compound; symmetry; case; measured; theory; result
Al1 Bi1 Cu2 O6; No. 146; -; -; DFT (PBEsol); softest optical mode frequency at q = 0 (negative if unstable) 113.4 cm-1
rhombohedral S; -; P = 2 GPa; -; DFT-LDA; softest optical mode frequency at q = 0 (negative if unstable) 137.3 cm-1
Pt1 S6 Sn1 Ti1; No. 146; P = 4 GPa; -; PET-MAD-S 1.6+D3(BJ) (machine-learned potential); softest optical mode frequency at q = 0 (negative if unstable) 67.71 cm-1
Cu3 W1; No. 221; -; -; DFT (r2SCAN); softest optical mode frequency at q = 0 (negative if unstable) 123.2 cm-1
Rh3 Ti2 Y1; No. 123; -; -; DFT (r2SCAN); softest optical mode frequency at q = 0 (negative if unstable) 70.63 cm-1
ordered Cd0.4Zn0.6Se; No. 44; -; -; DFT (r2SCAN); "softest optical mode frequency at q = 0 (negative if unstable) 40.13 cm-1; orientation-averaged phonon thermal conductivity at 300 K 6.204 W/(m·K); mean κ_lat of the monoisotopic crystal at T = 300 K 6.330 W/(m·K)"
Cd5SSe2Te2; I4mm; -; -; PET-OMAD-S (machine-learned potential); softest optical mode frequency at q = 0 (negative if unstable) -37.26 cm-1
HfZrTiTe6; P312; -; -; r2SCAN+D3(BJ); softest optical mode frequency at q = 0 (negative if unstable) 63.86 cm-1
YAl3C3; P63/mmc; -; -; DFT (r2SCAN); softest optical mode frequency at q = 0 (negative if unstable) 27.58 cm-1
Cs1 In1 Se1; No. 12; -; -; DFT (PBEsol); softest optical mode frequency at q = 0 (negative if unstable) 33.67 cm-1
Au1 Pt2 Zn1; No. 25; -; -; DFT (PBEsol); softest optical mode frequency at q = 0 (negative if unstable) 67.56 cm-1
Br4 Cu2 Zn1; No. 111; -; -; DFT (PBEsol); softest optical mode frequency at q = 0 (negative if unstable) 47.81 cm-1
lonsdaleite Si; -; -; "Si (Fd-3m): thermal conductivity = 150 W/(m K) (bulk); Si (cubic, Fd-3m): thermal conductivity = 149 W/(m K) (single crystal); Si (diamond, Fd-3m): thermal conductivity = 1.5 W/(cm K)"; DFT (r2SCAN); "softest optical mode frequency at q = 0 (negative if unstable) 109.5 cm-1; orientation-averaged phonon thermal conductivity at 300 K 126.9 W/(m·K); κ_lat ⊥ c at 300 K 132.3 W/(m·K); c-axis κ_lat at 300 K 116.1 W/(m·K); mean κ_lat of the monoisotopic crystal at T = 300 K 134.8 W/(m·K)"
TaAgNiCu; I-4m2; -; -; MACE-MPA-0 (machine-learned potential); softest optical mode frequency at q = 0 (negative if unstable) 123.4 cm-1
Al3 Ni1 Ti2; No. 156; -; -; PET-OMat-S (machine-learned potential); softest optical mode frequency at q = 0 (negative if unstable) 69.65 cm-1
B1 C1 Co2 La4 Zn2; No. 139; -; -; DFT (PBEsol); softest optical mode frequency at q = 0 (negative if unstable) -58.56 cm-1